{"compound": "CsLiSeCl6", "space_group": "P312", "method": "r2SCAN+rVV10 shifted to the HSE06 gap", "onset of direct absorption at 1 per μm [eV]": 3.98, "calculated onset above band gap [eV]": 0.08, "onset of direct absorption at 10 per μm [eV]": 3.98, "direct absorption at 589 nm [per μm]": 0.00, "efficiency of an ideal solar cell 0.5 μm thick by direct absorption [%]": 0.0}
{"compound": "BCs3O3", "space_group": "Pbam", "method": "r2SCAN shifted to the HSE06 gap", "onset of direct absorption at 1 per μm [eV]": 4.59, "calculated onset above band gap [eV]": 0.56, "onset of direct absorption at 10 per μm [eV]": 5.37, "direct absorption at 589 nm [per μm]": 0.00, "efficiency of an ideal solar cell 0.5 μm thick by direct absorption [%]": 0.0}
{"compound": "Cs2DyCl5 (cesium dysprosium chloride)", "space_group": "Pnma", "method": "r2SCAN+rVV10 shifted to the HSE06 gap", "remark": "4f levels left out", "onset of direct absorption at 1 per μm [eV]": 6.21, "calculated onset above band gap [eV]": 0.05, "onset of direct absorption at 10 per μm [eV]": 6.77, "direct absorption at 589 nm [per μm]": 0.00, "efficiency of an ideal solar cell 0.5 μm thick by direct absorption [%]": 0.0}
{"compound": "Br4NbORb", "space_group": "C2", "method": "r2SCAN+rVV10 shifted to the HSE06 gap", "onset of direct absorption at 1 per μm [eV]": 2.89, "calculated onset above band gap [eV]": 0.02, "onset of direct absorption at 10 per μm [eV]": 2.97, "direct absorption at 589 nm [per μm]": 0.00, "efficiency of an ideal solar cell 0.5 μm thick by direct absorption [%]": 5.9}
{"compound": "GeLi2MoN4", "space_group": "I-4", "method": "r2SCAN shifted to the HSE06 gap", "onset of direct absorption at 1 per μm [eV]": 3.01, "calculated onset above band gap [eV]": 0.24, "onset of direct absorption at 10 per μm [eV]": 3.89, "direct absorption at 589 nm [per μm]": 0.00, "efficiency of an ideal solar cell 0.5 μm thick by direct absorption [%]": 4.2}
{"compound": "BiO4P", "space_group": "P2_1/m", "method": "r2SCAN shifted to the HSE06 gap with spin–orbit coupling", "onset of direct absorption at 1 per μm [eV]": 4.74, "calculated onset above band gap [eV]": 0.10, "onset of direct absorption at 10 per μm [eV]": 4.89, "direct absorption at 589 nm [per μm]": 0.00, "efficiency of an ideal solar cell 0.5 μm thick by direct absorption [%]": 0.0}
{"compound": "NaEuP3O9", "space_group": "P-1", "method": "r2SCAN shifted to the HSE06 gap", "onset of direct absorption at 1 per μm [eV]": 4.48, "calculated onset above band gap [eV]": 1.49, "onset of direct absorption at 10 per μm [eV]": 10.20, "direct absorption at 589 nm [per μm]": 0.00, "efficiency of an ideal solar cell 0.5 μm thick by direct absorption [%]": 0.4}
{"compound": "RbAlCl4 (rubidium aluminum chloride)", "space_group": "Pnma", "method": "r2SCAN+rVV10 shifted to the HSE06 gap", "onset of direct absorption at 1 per μm [eV]": 7.18, "calculated onset above band gap [eV]": 0.32, "onset of direct absorption at 10 per μm [eV]": 7.87, "direct absorption at 589 nm [per μm]": 0.00, "efficiency of an ideal solar cell 0.5 μm thick by direct absorption [%]": 0.0}
{"compound": "SrBi2O(BO3)2", "space_group": "P63/m", "method": "r2SCAN+rVV10 shifted to the HSE06 gap", "onset of direct absorption at 1 per μm [eV]": 4.07, "calculated onset above band gap [eV]": 0.15, "onset of direct absorption at 10 per μm [eV]": 4.08, "direct absorption at 589 nm [per μm]": 0.00, "efficiency of an ideal solar cell 0.5 μm thick by direct absorption [%]": 0.0}
{"compound": "C6H14Cl4N2Pd", "space_group": "P-1", "method": "r2SCAN+rVV10 shifted to the HSE06 gap", "onset of direct absorption at 1 per μm [eV]": 3.59, "calculated onset above band gap [eV]": 0.42, "onset of direct absorption at 10 per μm [eV]": 4.65, "direct absorption at 589 nm [per μm]": 0.00, "efficiency of an ideal solar cell 0.5 μm thick by direct absorption [%]": 1.7}
{"compound": "I4O12Ti", "space_group": "P-1", "method": "r2SCAN shifted to the HSE06 gap", "onset of direct absorption at 1 per μm [eV]": 4.07, "calculated onset above band gap [eV]": 0.28, "onset of direct absorption at 10 per μm [eV]": 4.19, "direct absorption at 589 nm [per μm]": 0.00, "efficiency of an ideal solar cell 0.5 μm thick by direct absorption [%]": 0.0}
{"compound": "RbTlF2 (rubidium thallium fluoride)", "space_group": "Pmc2_1", "method": "r2SCAN shifted to the HSE06 gap", "onset of direct absorption at 1 per μm [eV]": 4.17, "calculated onset above band gap [eV]": 0.22, "onset of direct absorption at 10 per μm [eV]": 4.31, "direct absorption at 589 nm [per μm]": 0.00, "efficiency of an ideal solar cell 0.5 μm thick by direct absorption [%]": 0.0}
{"compound": "NaLaCu2F8 (sodium lanthanum copper fluoride)", "space_group": "I422", "method": "r2SCAN shifted to the HSE06 gap", "onset of direct absorption at 1 per μm [eV]": 5.62, "calculated onset above band gap [eV]": 0.08, "onset of direct absorption at 10 per μm [eV]": 5.80, "direct absorption at 589 nm [per μm]": 0.00, "efficiency of an ideal solar cell 0.5 μm thick by direct absorption [%]": 0.0}
{"compound": "BaBr8Ca2Ge", "space_group": "P2/m", "method": "r2SCAN+rVV10 shifted to the HSE06 gap", "onset of direct absorption at 1 per μm [eV]": 3.99, "calculated onset above band gap [eV]": 0.01, "onset of direct absorption at 10 per μm [eV]": 4.31, "direct absorption at 589 nm [per μm]": 0.00, "efficiency of an ideal solar cell 0.5 μm thick by direct absorption [%]": 0.0}
{"compound": "Br5K2NORu", "space_group": "Pnma", "method": "r2SCAN+rVV10 shifted to the HSE06 gap", "onset of direct absorption at 1 per μm [eV]": 3.38, "calculated onset above band gap [eV]": 0.27, "onset of direct absorption at 10 per μm [eV]": 3.82, "direct absorption at 589 nm [per μm]": 0.00, "efficiency of an ideal solar cell 0.5 μm thick by direct absorption [%]": 1.7}
{"compound": "C10H10N2", "space_group": "P21", "method": "r2SCAN+rVV10 shifted to the HSE06 gap", "onset of direct absorption at 1 per μm [eV]": 3.82, "calculated onset above band gap [eV]": 0.02, "onset of direct absorption at 10 per μm [eV]": 3.82, "direct absorption at 589 nm [per μm]": 0.00, "efficiency of an ideal solar cell 0.5 μm thick by direct absorption [%]": 0.2}
{"compound": "B3Ca4O10Yb", "space_group": "Cm", "method": "r2SCAN shifted to the HSE06 gap", "onset of direct absorption at 1 per μm [eV]": 4.77, "calculated onset above band gap [eV]": 0.09, "onset of direct absorption at 10 per μm [eV]": 10.13, "direct absorption at 589 nm [per μm]": 0.00, "efficiency of an ideal solar cell 0.5 μm thick by direct absorption [%]": 0.0}
{"compound": "KBiCd2F8 (potassium bismuth cadmium fluoride)", "space_group": "Pmmm", "method": "r2SCAN shifted to the HSE06 gap", "onset of direct absorption at 1 per μm [eV]": 5.86, "calculated onset above band gap [eV]": 0.30, "onset of direct absorption at 10 per μm [eV]": 6.17, "direct absorption at 589 nm [per μm]": 0.00, "efficiency of an ideal solar cell 0.5 μm thick by direct absorption [%]": 0.0}
{"compound": "C17H20ClN", "space_group": "P2_1", "method": "r2SCAN+rVV10 shifted to the HSE06 gap", "onset of direct absorption at 1 per μm [eV]": 4.83, "calculated onset above band gap [eV]": 0.05, "onset of direct absorption at 10 per μm [eV]": 5.56, "direct absorption at 589 nm [per μm]": 0.00, "efficiency of an ideal solar cell 0.5 μm thick by direct absorption [%]": 0.0}
{"compound": "AcF4H", "space_group": "Cmcm", "method": "r2SCAN shifted to the HSE06 gap", "onset of direct absorption at 1 per μm [eV]": 9.37, "calculated onset above band gap [eV]": 0.09, "onset of direct absorption at 10 per μm [eV]": 10.77, "direct absorption at 589 nm [per μm]": 0.00, "efficiency of an ideal solar cell 0.5 μm thick by direct absorption [%]": 0.0}
{"compound": "Nd2(HPO3)3·H2O", "space_group": "P2_1/c", "method": "r2SCAN shifted to the HSE06 gap", "remark": "4f levels left out", "onset of direct absorption at 1 per μm [eV]": 7.53, "calculated onset above band gap [eV]": 0.05, "onset of direct absorption at 10 per μm [eV]": 7.96, "direct absorption at 589 nm [per μm]": 0.00, "efficiency of an ideal solar cell 0.5 μm thick by direct absorption [%]": 0.0}
{"compound": "CaZn2Ti2O7", "space_group": "Imm2", "method": "r2SCAN shifted to the HSE06 gap", "onset of direct absorption at 1 per μm [eV]": 4.85, "calculated onset above band gap [eV]": 0.54, "onset of direct absorption at 10 per μm [eV]": 4.96, "direct absorption at 589 nm [per μm]": 0.00, "efficiency of an ideal solar cell 0.5 μm thick by direct absorption [%]": 0.0}
{"compound": "ordered K0.5Na0.5Br", "space_group": "R-3m", "method": "r2SCAN+rVV10 shifted to the HSE06 gap", "onset of direct absorption at 1 per μm [eV]": 5.54, "calculated onset above band gap [eV]": 0.01, "onset of direct absorption at 10 per μm [eV]": 6.28, "direct absorption at 589 nm [per μm]": 0.00, "efficiency of an ideal solar cell 0.5 μm thick by direct absorption [%]": 0.0}
{"compound": "C14H9O10S2Yb", "space_group": "P-1", "method": "r2SCAN+rVV10 shifted to the HSE06 gap", "onset of direct absorption at 1 per μm [eV]": 3.88, "calculated onset above band gap [eV]": 0.57, "onset of direct absorption at 10 per μm [eV]": 5.13, "direct absorption at 589 nm [per μm]": 0.00, "efficiency of an ideal solar cell 0.5 μm thick by direct absorption [%]": 0.4}
{"compound": "Li3Co3MnO8 (lithium cobalt manganese oxide)", "space_group": "C2/m", "method": "r2SCAN+U shifted to the HSE06 gap", "onset of direct absorption at 1 per μm [eV]": 3.29, "calculated onset above band gap [eV]": 0.20, "onset of direct absorption at 10 per μm [eV]": 3.63, "direct absorption at 589 nm [per μm]": 0.00, "efficiency of an ideal solar cell 0.5 μm thick by direct absorption [%]": 2.5}
{"compound": "BrF2KTl2", "space_group": "P2_1/m", "method": "r2SCAN+rVV10 shifted to the HSE06 gap", "onset of direct absorption at 1 per μm [eV]": 3.80, "calculated onset above band gap [eV]": 0.31, "onset of direct absorption at 10 per μm [eV]": 4.02, "direct absorption at 589 nm [per μm]": 0.00, "efficiency of an ideal solar cell 0.5 μm thick by direct absorption [%]": 0.2}
{"compound": "Pd2OF2", "space_group": "I41/amd", "method": "r2SCAN shifted to the HSE06 gap", "onset of direct absorption at 1 per μm [eV]": 2.92, "calculated onset above band gap [eV]": 0.00, "onset of direct absorption at 10 per μm [eV]": 3.09, "direct absorption at 589 nm [per μm]": 0.00, "efficiency of an ideal solar cell 0.5 μm thick by direct absorption [%]": 5.5}
{"compound": "As2BaF12", "space_group": "P-1", "method": "r2SCAN+rVV10 shifted to the HSE06 gap", "onset of direct absorption at 1 per μm [eV]": 8.30, "calculated onset above band gap [eV]": 0.28, "onset of direct absorption at 10 per μm [eV]": 8.73, "direct absorption at 589 nm [per μm]": 0.00, "efficiency of an ideal solar cell 0.5 μm thick by direct absorption [%]": 0.0}
{"compound": "Li2MnO8RaV2", "space_group": "P-3", "method": "r2SCAN+U shifted to the HSE06 gap", "onset of direct absorption at 1 per μm [eV]": 3.82, "calculated onset above band gap [eV]": 0.00, "onset of direct absorption at 10 per μm [eV]": 3.93, "direct absorption at 589 nm [per μm]": 0.00, "efficiency of an ideal solar cell 0.5 μm thick by direct absorption [%]": 0.2}
{"compound": "C13H12N2O2", "space_group": "P-1", "method": "r2SCAN+rVV10 shifted to the HSE06 gap", "onset of direct absorption at 1 per μm [eV]": 3.58, "calculated onset above band gap [eV]": 0.07, "onset of direct absorption at 10 per μm [eV]": 4.02, "direct absorption at 589 nm [per μm]": 0.00, "efficiency of an ideal solar cell 0.5 μm thick by direct absorption [%]": 0.9}
{"compound": "RbPbMnCl5 (rubidium lead manganese chloride)", "space_group": "C2/c", "method": "r2SCAN+U+rVV10 shifted to the HSE06 gap", "onset of direct absorption at 1 per μm [eV]": 4.73, "calculated onset above band gap [eV]": 0.11, "onset of direct absorption at 10 per μm [eV]": 5.05, "direct absorption at 589 nm [per μm]": 0.00, "efficiency of an ideal solar cell 0.5 μm thick by direct absorption [%]": 0.0}
{"compound": "C12H10MnN2O6", "space_group": "C2/c", "method": "r2SCAN+rVV10 shifted to the HSE06 gap", "onset of direct absorption at 1 per μm [eV]": 2.88, "calculated onset above band gap [eV]": 0.00, "onset of direct absorption at 10 per μm [eV]": 3.03, "direct absorption at 589 nm [per μm]": 0.00, "efficiency of an ideal solar cell 0.5 μm thick by direct absorption [%]": 4.4}